Mn_Mo in the first atomic plane of stepped Mo(321) by r²SCAN+rVV10 on rescaled rev-vdW-DF2 geometries (remark: the same calculation in rev-vdW-DF2 missed its lab check on pure metals) -> substitution energy (Mn taken from a free Mn atom, Mo returned to solid Mo) -3.87 eV